Relaxed structures from a DFT study of interstitial O at the threading edge (a-type) dislocation in GaN (P63mc)

They can include metastable forms and reference structures, such as a clean host or a free molecule. Learned potentials proposed many of the starting structures, and made any amorphous part.

The defect in the perfect supercell (Ga336N336O, charge -1), relaxed in r2SCAN:
673
Lattice="17.5099 -19.2996 0 20.6935 19.2996 0 0 0 10.3674" pbc="T T T"
Ga 33.417 4.6 0.001
O 18.059 -17.78 1.268
N 15.891 -14.666 1.946
N 22.285 -14.706 1.947
N 11.134 -11.944 1.949
N 14.309 -11.929 1.948
N 20.696 -11.947 1.948
N 23.878 -11.949 1.948
N 9.548 -9.19 1.948
N 12.728 -9.183 1.948
N 15.917 -9.187 1.949
N 19.103 -9.189 1.949
N 22.286 -9.191 1.948
N 25.469 -9.191 1.948
N 7.961 -6.437 1.947
N 11.143 -6.431 1.948
N 14.327 -6.432 1.948
N 17.512 -6.432 1.949
N 20.695 -6.433 1.948
N 23.877 -6.434 1.948
N 27.06 -6.434 1.948
N 30.243 -6.434 1.948
N 6.375 -3.684 1.946
N 9.556 -3.677 1.947
N 12.738 -3.676 1.948
N 15.921 -3.676 1.948
N 19.103 -3.676 1.948
N 22.285 -3.677 1.948
N 25.468 -3.677 1.948
N 28.65 -3.678 1.949
N 31.834 -3.678 1.949
N 4.795 -0.93 1.943
N 7.971 -0.921 1.946
N 11.15 -0.919 1.947
N 14.331 -0.919 1.948
N 17.512 -0.919 1.948
N 20.694 -0.919 1.948
N 23.875 -0.92 1.948
N 27.057 -0.92 1.949
N 30.239 -0.92 1.95
N 6.397 1.84 1.942
N 9.565 1.839 1.946
N 12.742 1.839 1.947
N 15.922 1.839 1.948
N 19.102 1.839 1.948
N 22.283 1.838 1.948
N 25.463 1.838 1.948
N 28.64 1.839 1.949
N 31.809 1.842 1.948
N 34.971 1.841 1.946
N 7.963 4.596 1.947
N 11.146 4.596 1.947
N 14.329 4.596 1.948
N 17.511 4.596 1.948
N 20.692 4.596 1.948
N 23.873 4.595 1.948
N 27.054 4.596 1.949
N 30.235 4.598 1.949
N 9.552 7.352 1.948
N 12.736 7.353 1.948
N 15.918 7.353 1.948
N 19.101 7.353 1.948
N 22.283 7.352 1.948
N 25.465 7.352 1.948
N 28.648 7.352 1.948
N 11.143 10.109 1.948
N 14.326 10.109 1.948
N 17.51 10.11 1.948
N 20.692 10.109 1.948
N 23.876 10.107 1.948
N 27.06 10.105 1.948
N 15.918 12.866 1.948
N 19.102 12.867 1.948
N 22.285 12.864 1.947
N 25.473 12.855 1.946
N 17.509 15.621 1.948
N 20.694 15.625 1.947
N 23.89 15.598 1.943
N 19.086 -14.711 1.95
N 17.507 -11.942 1.951
N 1.629 -0.959 1.951
N 33.42 -0.921 1.951
N 36.608 -0.903 1.95
N 3.237 1.826 1.95
N 33.414 4.602 1.952
N 17.367 -17.38 2.488
Ga 14.314 -15.618 2.584
Ga 20.691 -15.633 2.578
Ga 12.725 -12.86 2.589
Ga 19.104 -12.86 2.584
Ga 22.287 -12.869 2.587
Ga 15.898 -12.835 2.586
Ga 11.139 -10.106 2.588
Ga 14.319 -10.096 2.589
Ga 17.51 -10.104 2.589
Ga 20.695 -10.108 2.587
Ga 23.878 -10.111 2.587
Ga 27.061 -10.11 2.587
Ga 9.552 -7.353 2.587
Ga 19.103 -7.351 2.587
Ga 22.286 -7.353 2.587
Ga 25.469 -7.354 2.587
Ga 28.652 -7.353 2.587
Ga 12.734 -7.347 2.587
Ga 15.919 -7.349 2.588
Ga 4.787 -4.61 2.585
Ga 7.966 -4.599 2.586
Ga 11.147 -4.595 2.587
Ga 14.329 -4.594 2.587
Ga 17.512 -4.595 2.587
Ga 20.694 -4.596 2.587
Ga 23.876 -4.596 2.587
Ga 27.059 -4.597 2.587
Ga 30.242 -4.597 2.587
Ga 3.215 -1.873 2.58
Ga 6.383 -1.846 2.585
Ga 9.56 -1.84 2.586
Ga 12.74 -1.838 2.586
Ga 15.921 -1.838 2.587
Ga 19.103 -1.838 2.587
Ga 22.284 -1.839 2.587
Ga 25.466 -1.84 2.587
Ga 28.648 -1.84 2.588
Ga 31.829 -1.841 2.589
Ga 35.014 -1.843 2.584
Ga 1.718 0.846 2.649
Ga 4.822 0.91 2.58
Ga 7.979 0.917 2.585
Ga 11.153 0.919 2.586
Ga 14.331 0.919 2.587
Ga 17.512 0.919 2.587
Ga 20.692 0.919 2.587
Ga 23.873 0.918 2.587
Ga 27.052 0.918 2.588
Ga 30.226 0.918 2.589
Ga 33.389 0.919 2.586
Ga 6.371 3.676 2.584
Ga 9.555 3.677 2.585
Ga 12.738 3.677 2.586
Ga 15.919 3.677 2.587
Ga 19.101 3.676 2.587
Ga 22.283 3.676 2.587
Ga 25.464 3.676 2.587
Ga 28.644 3.676 2.588
Ga 31.824 3.679 2.589
Ga 7.961 6.433 2.586
Ga 11.144 6.434 2.586
Ga 14.327 6.434 2.586
Ga 17.51 6.434 2.587
Ga 20.692 6.433 2.587
Ga 23.874 6.433 2.587
Ga 27.056 6.433 2.587
Ga 30.238 6.435 2.588
Ga 12.735 9.19 2.587
Ga 15.918 9.191 2.587
Ga 19.101 9.19 2.587
Ga 22.284 9.19 2.586
Ga 25.467 9.189 2.587
Ga 28.651 9.189 2.587
Ga 14.326 11.947 2.587
Ga 17.51 11.948 2.587
Ga 20.693 11.946 2.586
Ga 23.877 11.945 2.586
Ga 27.065 11.941 2.586
Ga 15.916 14.703 2.587
Ga 19.103 14.705 2.587
Ga 22.287 14.702 2.584
Ga 20.7 17.468 2.578
Ga 17.474 -15.504 2.681
Ga 36.489 0.889 2.681
N 14.314 -15.618 4.538
N 20.696 -15.619 4.529
N 12.728 -12.861 4.543
N 19.104 -12.856 4.537
N 22.287 -12.865 4.54
N 15.907 -12.847 4.54
N 11.141 -10.107 4.541
N 14.322 -10.099 4.541
N 17.509 -10.105 4.542
N 20.695 -10.106 4.54
N 23.878 -10.109 4.54
N 27.061 -10.11 4.54
N 9.553 -7.353 4.54
N 19.103 -7.351 4.54
N 22.286 -7.352 4.54
N 25.469 -7.353 4.54
N 28.652 -7.353 4.54
N 12.735 -7.348 4.54
N 15.919 -7.35 4.541
N 4.786 -4.606 4.538
N 7.966 -4.599 4.539
N 11.147 -4.595 4.539
N 14.329 -4.594 4.54
N 17.512 -4.595 4.54
N 20.694 -4.596 4.54
N 23.877 -4.596 4.54
N 27.059 -4.597 4.54
N 30.242 -4.597 4.541
N 3.208 -1.859 4.531
N 6.381 -1.845 4.538
N 9.56 -1.84 4.538
N 12.74 -1.838 4.539
N 15.921 -1.838 4.54
N 19.103 -1.839 4.54
N 22.284 -1.839 4.54
N 25.466 -1.839 4.54
N 28.648 -1.84 4.541
N 31.83 -1.84 4.542
N 35.011 -1.846 4.537
N 4.806 0.909 4.531
N 7.975 0.916 4.538
N 11.152 0.918 4.539
N 14.331 0.919 4.539
N 17.512 0.919 4.54
N 20.693 0.918 4.54
N 23.873 0.918 4.54
N 27.053 0.918 4.541
N 30.231 0.917 4.542
N 33.404 0.918 4.54
N 6.372 3.675 4.538
N 9.555 3.676 4.539
N 12.737 3.676 4.539
N 15.919 3.676 4.54
N 19.101 3.676 4.54
N 22.283 3.676 4.54
N 25.464 3.675 4.54
N 28.646 3.676 4.541
N 31.826 3.677 4.543
N 7.961 6.433 4.539
N 11.144 6.434 4.539
N 14.327 6.434 4.54
N 17.51 6.434 4.54
N 20.692 6.433 4.54
N 23.875 6.433 4.54
N 27.057 6.433 4.54
N 30.24 6.434 4.541
N 12.734 9.19 4.54
N 15.918 9.19 4.54
N 19.101 9.19 4.54
N 22.284 9.19 4.54
N 25.468 9.189 4.54
N 28.652 9.189 4.54
N 14.325 11.946 4.54
N 17.509 11.947 4.54
N 20.693 11.946 4.539
N 23.878 11.945 4.539
N 27.065 11.943 4.539
N 15.914 14.701 4.54
N 19.1 14.703 4.54
N 22.288 14.702 4.538
N 20.691 17.457 4.529
N 17.497 -15.568 4.624
N 1.64 0.891 4.593
N 36.556 0.902 4.624
Ga 17.513 -17.464 5.122
Ga 15.886 -14.677 5.198
Ga 19.12 -14.687 5.191
Ga 22.29 -14.704 5.176
Ga 11.136 -11.944 5.18
Ga 14.316 -11.934 5.182
Ga 17.508 -11.944 5.18
Ga 20.697 -11.942 5.179
Ga 23.879 -11.947 5.178
Ga 9.549 -9.19 5.179
Ga 12.73 -9.184 5.18
Ga 15.917 -9.187 5.18
Ga 19.103 -9.188 5.18
Ga 22.287 -9.189 5.179
Ga 25.47 -9.191 5.179
Ga 7.961 -6.436 5.178
Ga 11.143 -6.432 5.179
Ga 14.327 -6.431 5.179
Ga 17.511 -6.432 5.179
Ga 20.694 -6.433 5.179
Ga 23.878 -6.434 5.179
Ga 27.06 -6.434 5.179
Ga 30.243 -6.434 5.179
Ga 6.375 -3.682 5.177
Ga 9.556 -3.677 5.178
Ga 12.738 -3.676 5.178
Ga 15.921 -3.676 5.179
Ga 19.103 -3.676 5.179
Ga 22.285 -3.677 5.179
Ga 25.468 -3.677 5.179
Ga 28.65 -3.678 5.179
Ga 31.833 -3.678 5.18
Ga 1.608 -0.961 5.168
Ga 4.788 -0.926 5.176
Ga 7.969 -0.922 5.177
Ga 11.149 -0.919 5.178
Ga 14.33 -0.919 5.178
Ga 17.512 -0.919 5.179
Ga 20.694 -0.919 5.179
Ga 23.875 -0.92 5.179
Ga 27.057 -0.92 5.179
Ga 30.238 -0.921 5.18
Ga 33.422 -0.92 5.18
Ga 36.604 -0.945 5.191
Ga 3.228 1.845 5.168
Ga 6.386 1.836 5.178
Ga 9.562 1.838 5.178
Ga 12.741 1.839 5.178
Ga 15.921 1.839 5.178
Ga 19.102 1.838 5.179
Ga 22.283 1.838 5.179
Ga 25.463 1.838 5.179
Ga 28.642 1.838 5.18
Ga 31.818 1.839 5.182
Ga 34.979 1.851 5.198
Ga 7.963 4.595 5.177
Ga 11.146 4.596 5.178
Ga 14.328 4.596 5.178
Ga 17.51 4.596 5.178
Ga 20.692 4.595 5.179
Ga 23.874 4.595 5.179
Ga 27.055 4.595 5.179
Ga 30.235 4.597 5.181
Ga 33.415 4.601 5.18
Ga 9.552 7.352 5.178
Ga 12.735 7.352 5.178
Ga 15.918 7.353 5.178
Ga 19.101 7.353 5.178
Ga 22.283 7.352 5.179
Ga 25.466 7.352 5.179
Ga 28.648 7.352 5.18
Ga 11.143 10.109 5.179
Ga 14.326 10.109 5.179
Ga 17.509 10.109 5.178
Ga 20.693 10.109 5.178
Ga 23.876 10.108 5.178
Ga 27.06 10.106 5.179
Ga 15.916 12.864 5.179
Ga 19.101 12.865 5.178
Ga 22.286 12.864 5.177
Ga 25.473 12.859 5.178
Ga 17.505 15.618 5.179
Ga 20.694 15.619 5.176
Ga 23.888 15.609 5.178
N 17.514 -17.465 7.116
N 15.888 -14.685 7.138
N 19.124 -14.691 7.133
N 22.292 -14.703 7.131
N 11.136 -11.944 7.133
N 14.318 -11.939 7.135
N 17.509 -11.947 7.134
N 20.696 -11.944 7.133
N 23.879 -11.947 7.132
N 9.549 -9.19 7.132
N 12.731 -9.186 7.133
N 15.918 -9.189 7.133
N 19.102 -9.19 7.133
N 22.287 -9.19 7.132
N 25.47 -9.191 7.132
N 7.961 -6.435 7.131
N 11.143 -6.432 7.132
N 14.327 -6.432 7.132
N 17.511 -6.433 7.132
N 20.694 -6.434 7.132
N 23.878 -6.434 7.132
N 27.06 -6.434 7.132
N 30.244 -6.434 7.132
N 6.373 -3.681 7.13
N 9.555 -3.677 7.131
N 12.738 -3.676 7.132
N 15.921 -3.676 7.132
N 19.103 -3.676 7.132
N 22.285 -3.677 7.132
N 25.468 -3.677 7.132
N 28.651 -3.677 7.133
N 31.834 -3.677 7.133
N 1.602 -0.967 7.101
N 4.783 -0.923 7.129
N 7.967 -0.921 7.13
N 11.148 -0.919 7.131
N 14.33 -0.919 7.131
N 17.512 -0.919 7.132
N 20.694 -0.919 7.132
N 23.876 -0.92 7.132
N 27.058 -0.92 7.133
N 30.24 -0.92 7.133
N 33.426 -0.919 7.135
N 36.61 -0.946 7.133
N 6.384 1.837 7.13
N 9.561 1.839 7.13
N 12.741 1.839 7.131
N 15.921 1.839 7.131
N 19.102 1.838 7.132
N 22.283 1.838 7.132
N 25.464 1.838 7.132
N 28.644 1.838 7.133
N 31.823 1.839 7.135
N 3.231 1.853 7.101
N 34.986 1.853 7.138
N 7.964 4.596 7.13
N 11.146 4.596 7.131
N 14.329 4.596 7.131
N 17.511 4.596 7.132
N 20.692 4.595 7.132
N 23.874 4.595 7.132
N 27.055 4.595 7.132
N 30.236 4.597 7.133
N 33.416 4.601 7.134
N 9.553 7.352 7.131
N 12.736 7.353 7.132
N 15.918 7.353 7.132
N 19.101 7.353 7.132
N 22.283 7.352 7.132
N 25.466 7.351 7.132
N 28.648 7.352 7.132
N 11.143 10.109 7.132
N 14.326 10.109 7.132
N 17.509 10.109 7.132
N 20.693 10.108 7.131
N 23.876 10.107 7.131
N 27.06 10.106 7.132
N 15.917 12.865 7.132
N 19.101 12.864 7.132
N 22.286 12.862 7.13
N 25.472 12.859 7.131
N 17.507 15.619 7.133
N 20.694 15.618 7.131
N 23.886 15.61 7.13
Ga 1.648 0.886 7.641
Ga 17.506 -15.588 7.695
Ga 36.578 0.904 7.695
Ga 14.309 -15.615 7.784
Ga 20.703 -15.625 7.775
Ga 12.727 -12.861 7.772
Ga 15.91 -12.851 7.779
Ga 19.106 -12.859 7.779
Ga 22.288 -12.866 7.77
Ga 11.14 -10.107 7.772
Ga 14.323 -10.102 7.772
Ga 17.51 -10.107 7.771
Ga 20.695 -10.107 7.772
Ga 23.878 -10.11 7.771
Ga 27.061 -10.11 7.77
Ga 9.552 -7.352 7.771
Ga 15.919 -7.35 7.771
Ga 19.103 -7.352 7.771
Ga 22.286 -7.352 7.771
Ga 25.469 -7.353 7.771
Ga 28.652 -7.353 7.771
Ga 12.734 -7.349 7.771
Ga 4.783 -4.604 7.769
Ga 7.964 -4.598 7.77
Ga 11.146 -4.595 7.77
Ga 14.329 -4.594 7.771
Ga 17.512 -4.595 7.771
Ga 20.694 -4.596 7.771
Ga 23.877 -4.596 7.771
Ga 27.059 -4.596 7.771
Ga 30.242 -4.596 7.771
Ga 3.197 -1.853 7.771
Ga 6.376 -1.842 7.768
Ga 9.557 -1.84 7.769
Ga 12.739 -1.838 7.77
Ga 15.921 -1.838 7.771
Ga 19.103 -1.838 7.771
Ga 22.285 -1.839 7.771
Ga 25.467 -1.839 7.771
Ga 28.649 -1.84 7.772
Ga 31.832 -1.839 7.771
Ga 35.014 -1.846 7.779
Ga 4.796 0.916 7.771
Ga 7.972 0.917 7.769
Ga 11.15 0.919 7.77
Ga 14.331 0.919 7.77
Ga 17.511 0.919 7.771
Ga 20.693 0.919 7.771
Ga 23.874 0.918 7.771
Ga 27.054 0.918 7.772
Ga 30.233 0.918 7.772
Ga 33.409 0.918 7.779
Ga 6.373 3.675 7.769
Ga 9.556 3.676 7.769
Ga 12.737 3.677 7.77
Ga 15.919 3.677 7.77
Ga 19.101 3.676 7.771
Ga 22.283 3.676 7.771
Ga 25.464 3.676 7.771
Ga 28.646 3.676 7.772
Ga 31.826 3.678 7.773
Ga 7.961 6.433 7.77
Ga 11.144 6.433 7.77
Ga 14.327 6.434 7.77
Ga 17.51 6.434 7.77
Ga 20.692 6.433 7.77
Ga 23.874 6.433 7.771
Ga 27.057 6.433 7.771
Ga 30.239 6.434 7.772
Ga 12.735 9.19 7.77
Ga 15.918 9.19 7.77
Ga 19.101 9.19 7.77
Ga 22.284 9.19 7.77
Ga 25.468 9.189 7.77
Ga 28.651 9.189 7.771
Ga 14.325 11.946 7.771
Ga 17.509 11.947 7.771
Ga 20.693 11.946 7.77
Ga 23.878 11.945 7.77
Ga 27.063 11.943 7.77
Ga 15.916 14.702 7.772
Ga 19.102 14.702 7.77
Ga 22.288 14.7 7.769
Ga 20.699 17.454 7.775
N 1.681 0.867 9.553
N 14.317 -15.619 9.734
N 17.497 -15.589 9.657
N 20.689 -15.633 9.73
N 12.729 -12.863 9.726
N 15.912 -12.858 9.729
N 19.1 -12.87 9.732
N 22.285 -12.87 9.723
N 11.141 -10.108 9.725
N 14.324 -10.103 9.725
N 17.51 -10.108 9.725
N 20.693 -10.111 9.725
N 23.877 -10.111 9.724
N 27.061 -10.11 9.723
N 9.553 -7.353 9.723
N 15.919 -7.351 9.724
N 19.103 -7.352 9.724
N 22.285 -7.354 9.724
N 25.468 -7.354 9.724
N 28.652 -7.353 9.724
N 12.735 -7.35 9.724
N 4.784 -4.603 9.721
N 7.965 -4.599 9.722
N 11.147 -4.595 9.723
N 14.329 -4.595 9.724
N 17.512 -4.595 9.724
N 20.694 -4.596 9.724
N 23.876 -4.597 9.724
N 27.059 -4.597 9.724
N 30.243 -4.596 9.724
N 3.197 -1.851 9.723
N 6.379 -1.844 9.72
N 9.559 -1.84 9.722
N 12.74 -1.838 9.723
N 15.921 -1.838 9.723
N 19.103 -1.839 9.724
N 22.285 -1.839 9.724
N 25.466 -1.84 9.724
N 28.649 -1.84 9.725
N 31.833 -1.839 9.725
N 35.021 -1.834 9.732
N 4.794 0.915 9.723
N 7.972 0.917 9.721
N 11.15 0.918 9.722
N 14.331 0.919 9.723
N 17.512 0.919 9.723
N 20.693 0.918 9.724
N 23.874 0.918 9.724
N 27.055 0.918 9.724
N 30.235 0.918 9.725
N 33.416 0.919 9.729
N 36.575 0.913 9.657
N 6.37 3.675 9.722
N 9.554 3.676 9.723
N 12.737 3.677 9.723
N 15.919 3.677 9.723
N 19.101 3.676 9.723
N 22.283 3.676 9.724
N 25.465 3.675 9.724
N 28.647 3.676 9.725
N 31.829 3.678 9.726
N 7.96 6.433 9.723
N 11.144 6.434 9.723
N 14.327 6.434 9.723
N 17.51 6.434 9.723
N 20.692 6.433 9.723
N 23.875 6.433 9.724
N 27.057 6.433 9.724
N 30.24 6.434 9.725
N 12.735 9.191 9.724
N 15.918 9.191 9.724
N 19.101 9.191 9.723
N 22.284 9.19 9.723
N 25.468 9.189 9.723
N 28.652 9.189 9.724
N 14.326 11.948 9.724
N 17.51 11.949 9.724
N 20.693 11.947 9.723
N 23.877 11.946 9.723
N 27.064 11.943 9.723
N 15.918 14.705 9.725
N 19.104 14.707 9.723
N 22.286 14.704 9.722
N 20.699 17.47 9.73
Ga 17.543 -17.481 9.918
Ga 1.607 -0.906 10.35
Ga 3.179 1.818 10.349
Ga 15.913 -14.701 10.359
Ga 19.09 -14.719 10.36
Ga 22.284 -14.71 10.362
Ga 20.694 -11.95 10.362
Ga 23.877 -11.95 10.362
Ga 11.137 -11.945 10.364
Ga 14.319 -11.94 10.364
Ga 17.509 -11.945 10.365
Ga 9.549 -9.19 10.363
Ga 12.732 -9.186 10.363
Ga 15.918 -9.188 10.363
Ga 19.102 -9.19 10.363
Ga 22.286 -9.192 10.363
Ga 25.469 -9.192 10.362
Ga 7.961 -6.436 10.362
Ga 11.144 -6.432 10.362
Ga 14.328 -6.432 10.363
Ga 17.511 -6.433 10.363
Ga 20.694 -6.434 10.363
Ga 23.877 -6.434 10.363
Ga 27.06 -6.435 10.363
Ga 30.244 -6.434 10.363
Ga 6.373 -3.681 10.36
Ga 9.555 -3.677 10.361
Ga 12.738 -3.676 10.362
Ga 15.921 -3.676 10.362
Ga 19.103 -3.676 10.363
Ga 22.285 -3.677 10.363
Ga 25.468 -3.677 10.363
Ga 28.651 -3.677 10.363
Ga 31.835 -3.677 10.363
Ga 4.787 -0.925 10.356
Ga 7.968 -0.921 10.36
Ga 11.149 -0.919 10.361
Ga 14.33 -0.919 10.362
Ga 17.512 -0.919 10.362
Ga 20.694 -0.919 10.363
Ga 23.875 -0.92 10.363
Ga 27.057 -0.92 10.363
Ga 30.24 -0.92 10.364
Ga 33.424 -0.92 10.365
Ga 36.618 -0.902 10.36
Ga 6.38 1.836 10.358
Ga 9.56 1.838 10.361
Ga 12.74 1.839 10.362
Ga 15.921 1.839 10.362
Ga 19.102 1.838 10.362
Ga 22.283 1.838 10.363
Ga 25.464 1.838 10.363
Ga 28.645 1.838 10.363
Ga 31.824 1.839 10.364
Ga 35.013 1.84 10.359
Ga 7.961 4.595 10.361
Ga 11.145 4.596 10.362
Ga 14.328 4.596 10.362
Ga 17.51 4.596 10.362
Ga 20.692 4.596 10.362
Ga 23.874 4.595 10.363
Ga 27.055 4.595 10.363
Ga 30.237 4.596 10.364
Ga 9.552 7.352 10.362
Ga 12.735 7.353 10.362
Ga 15.918 7.353 10.362
Ga 19.101 7.353 10.362
Ga 22.283 7.352 10.362
Ga 25.466 7.352 10.363
Ga 28.649 7.352 10.363
Ga 11.143 10.109 10.362
Ga 14.326 10.11 10.362
Ga 17.51 10.11 10.362
Ga 20.693 10.11 10.362
Ga 23.876 10.108 10.362
Ga 27.06 10.107 10.362
Ga 15.918 12.867 10.362
Ga 19.102 12.868 10.362
Ga 22.285 12.866 10.361
Ga 25.472 12.861 10.361
Ga 17.511 15.625 10.363
Ga 20.697 15.627 10.362
Ga 23.885 15.614 10.358
